Q: What does rev-vdW-DF2 give for BH2 on the (110) surface of molybdenum precovered with 5.3 chlorine atoms per nm² (1.12 nm² of surface per periodic cell) (remark: the layer rearranges into a higher form than its reference, and a lower one may exist)?
A: The minimum bond length from adsorbed-species boron to surface molybdenum is 2.19 Å, the minimum bond length from adsorbed-species hydrogen to surface molybdenum is 1.88 Å and the longest boron-hydrogen bond length in the adsorbate is 1.30 Å.